DFT results

non-crystalline In–Ga–Zn oxide with [In]:[Ga]:[Zn] = 1:4:1, O atom (bonded to 1 In and 2 Ga at 1.84 to 2.24 Å), pristine, quenched model 8 by r²SCAN with semicore states (remark: such values missed their lab check; a learned potential made the glass) -> ¹⁷O quadrupole coupling C_Q (eQV_zz/h) 4.16 MHz
amorphous InGaZnO4, O atom (bonded to 2 In, 1 Ga and 1 Zn; to 1 In, 1 Ga and 1 Zn without the defect; 3.60 Å from the defect) at an O vacancy with one H 2.3 Å away (charge +1; as H on metal; the missing O was bonded to 1 In, 1 Ga and 2 Zn; the metals nearest to the vacant site are Ga at 2.0 Å, Zn at 2.2 Å, Zn at 2.4 Å, In at 3.0 Å and Ga at 3.1 Å) by r2SCAN meta-GGA (remark: such values missed their lab check; a learned potential made the glass; the sign means little, as η is near 1) -> ¹⁷O quadrupole coupling C_Q (eQV_zz/h) -2.59 MHz, electric-field-gradient (EFG) asymmetry η 0.92
amorphous Ga-Zn-O with Ga:Zn = 2:1, O atom (bonded to 2 Ga and 1 Zn; 3.53 Å from the defect) at interstitial H (charge -1; as a hydroxyl; nearest metals Ga at 2.4 Å, Zn at 2.6 Å, Zn at 2.7 Å, Zn at 3.1 Å and Ga at 3.2 Å) by LAK on r²SCAN geometries (remark: such values missed their lab check; a learned potential made the glass; metals trap two of the electrons) -> ¹⁷O quadrupole coupling C_Q (eQV_zz/h) 5.64 MHz
non-crystalline In–Ga–Zn oxide with [In]:[Ga]:[Zn] = 10:1:1, O atom (bonded to 4 In; 3.55 Å from the defect) at an O vacancy with one H 2.7 Å away (charge -1; as H on metal; the missing O was bonded to 3 In; the metals nearest to the vacant site are Ga at 1.6 Å, In at 2.1 Å, In at 2.1 Å, In at 2.2 Å and In at 3.9 Å) by HSE06 on r²SCAN geometries (remark: such values missed their lab check; a learned potential made the glass; it may ionize in a larger cell; metals trap two of the electrons, and in HSE06 such forms are almost never as stable as charge +1) -> ¹⁷O quadrupole coupling C_Q (eQV_zz/h) 2.73 MHz
non-crystalline In–Ga–Zn oxide with [In]:[Ga]:[Zn] = 2:1:1, O atom (bonded to 1 In, 1 Ga and 1 Zn; 3.23 Å from the defect) at an O vacancy holding one H (charge -1; as H on metal; the missing O was bonded to 3 In and 1 Zn; nearest metals Zn at 1.7 Å, In at 1.9 Å, In at 2.0 Å, In at 2.4 Å and Ga at 3.7 Å) by LAK on r²SCAN geometries (remark: such values missed their lab check; a learned potential made the glass; it may ionize in a larger cell; metals trap two of the electrons, and in HSE06 such forms are almost never as stable as charge +1) -> ¹⁷O quadrupole coupling C_Q (eQV_zz/h) 4.85 MHz
non-crystalline In–Ga–Zn oxide with [In]:[Ga]:[Zn] = 1:3:2, O atom (bonded to 1 In and 2 Ga; to 1 In, 1 Ga and 2 Zn without the defect; 1.59 Å from the defect) at an O vacancy (charge +2; the missing O was bonded to 3 Ga; nearest metals Ga at 1.9 Å, Ga at 2.1 Å, Ga at 2.4 Å, Ga at 3.3 Å and Ga at 3.3 Å) by r2SCAN meta-GGA (remark: such values missed their lab check; a learned potential made the glass; includes a lasting rearrangement of the glass) -> ¹⁷O quadrupole coupling C_Q (eQV_zz/h) 5.95 MHz, electric-field-gradient (EFG) asymmetry η 0.26
non-crystalline In–Ga–Zn oxide with [In]:[Ga]:[Zn] = 3:2:1, O atom (bonded to 2 In and 2 Ga at 1.85 to 2.22 Å), pristine, quenched model 4 by r²SCAN with semicore states (remark: such values missed their lab check; a learned potential made the glass) -> ¹⁷O quadrupole coupling C_Q (eQV_zz/h) 2.52 MHz
amorphous Ga-Zn-O with Ga:Zn = 1:1, O atom (bonded to 2 Ga and 1 Zn; 3.51 Å from the defect) at interstitial H (charge -1; as a hydroxyl; nearest metals Zn at 2.3 Å, Zn at 2.4 Å, Ga at 2.6 Å, Zn at 2.9 Å and Ga at 2.9 Å) by r2SCAN meta-GGA (remark: such values missed their lab check; a learned potential made the glass; metals trap two of the electrons; includes a lasting rearrangement of the glass) -> ¹⁷O quadrupole coupling C_Q (eQV_zz/h) 5.16 MHz, electric-field-gradient (EFG) asymmetry η 0.32
amorphous In-Zn-O with In:Zn = 1:5, O atom (bonded to 4 Zn at 1.91 to 2.09 Å), pristine, quenched model 3 by LAK on r²SCAN geometries (remark: such values missed their lab check; a learned potential made the glass) -> ¹⁷O quadrupole coupling C_Q (eQV_zz/h) 2.56 MHz
amorphous In-Zn oxide (In:Zn = 1:2), O atom (bonded to 3 In and 1 Zn; 2.95 Å from the defect) at interstitial H (charge -1; as a hydroxyl; nearest metals In at 2.5 Å, In at 2.6 Å, In at 2.8 Å, In at 2.9 Å and In at 3.3 Å) by r2SCAN meta-GGA (remark: such values missed their lab check; a learned potential made the glass; metals trap two of the electrons, and in HSE06 such forms are almost never as stable as charge +1; includes a lasting rearrangement of the glass) -> ¹⁷O quadrupole coupling C_Q (eQV_zz/h) -2.09 MHz, electric-field-gradient (EFG) asymmetry η 0.51
non-crystalline In–Ga–Zn oxide with [In]:[Ga]:[Zn] = 2:1:2, O atom (bonded to 2 In and 1 Zn; 3.35 Å from the defect) at interstitial H (charge -1; as H on metal; nearest metals Zn at 1.7 Å, Zn at 1.8 Å, In at 3.0 Å, Ga at 3.0 Å and In at 3.2 Å) by r2SCAN meta-GGA (remark: such values missed their lab check; a learned potential made the glass; usually not the lowest form at this charge) -> ¹⁷O quadrupole coupling C_Q (eQV_zz/h) 5.02 MHz, electric-field-gradient (EFG) asymmetry η 0.45
amorphous Ga-Zn-O with Ga:Zn = 1:2, O atom (bonded to 1 Ga and 2 Zn; 3.08 Å from the defect) at interstitial H (charge -1; as H on metal; nearest metals Ga at 1.6 Å, Zn at 2.9 Å, Zn at 3.1 Å, Ga at 3.2 Å and Zn at 3.4 Å) by r2SCAN meta-GGA (remark: such values missed their lab check; a learned potential made the glass; usually not the lowest form at this charge; the sign means little, as η is near 1) -> ¹⁷O quadrupole coupling C_Q (eQV_zz/h) 4.69 MHz, electric-field-gradient (EFG) asymmetry η 0.92
amorphous In-Zn-O with In:Zn = 2:1, O atom (bonded to 4 In; to 3 In without the defect; 2.58 Å from the defect) at an O vacancy holding two H (charge 0; as two H on metals; the missing O was bonded to 3 In and 1 Zn; nearest metals In at 2.0 Å, In at 2.1 Å, In at 2.4 Å, Zn at 2.7 Å and In at 3.3 Å) by r2SCAN meta-GGA (remark: such values missed their lab check; a learned potential made the glass) -> ¹⁷O quadrupole coupling C_Q (eQV_zz/h) 2.51 MHz, electric-field-gradient (EFG) asymmetry η 0.32
amorphous In-Ga-Zn oxide (In:Ga:Zn = 3:1:1), O atom (bonded to 3 In and 1 Zn; 3.62 Å from the defect) at interstitial H (charge +1; as a hydroxyl; nearest metals Zn at 2.4 Å, In at 2.6 Å, In at 2.7 Å, In at 2.8 Å and In at 3.4 Å) by LAK on r²SCAN geometries (remark: such values missed their lab check; a learned potential made the glass) -> ¹⁷O quadrupole coupling C_Q (eQV_zz/h) -1.89 MHz
In2O3 in the amorphous state, O atom (bonded to 3 In; 3.14 Å from the defect) at interstitial H (charge +1; as a hydroxyl; nearest metals In at 2.6 Å, In at 2.7 Å, In at 2.8 Å, In at 2.9 Å and In at 2.9 Å) by LAK on r²SCAN geometries (remark: such values missed their lab check; a learned potential made the glass) -> ¹⁷O quadrupole coupling C_Q (eQV_zz/h) 3.52 MHz
amorphous Ga-Zn-O with Ga:Zn = 5:1, O atom (bonded to 3 Ga; 2.61 Å from the defect) at an O vacancy with two H 2.7 and 4.2 Å away (charge +2; as one H on metal and a hydroxyl; the missing O was bonded to 3 Ga; the metals nearest to the vacant site are Ga at 2.0 Å, Ga at 2.1 Å, Ga at 2.4 Å, Ga at 2.8 Å and Ga at 3.4 Å) by LAK on r²SCAN geometries (remark: such values missed their lab check; a learned potential made the glass) -> ¹⁷O quadrupole coupling C_Q (eQV_zz/h) 4.33 MHz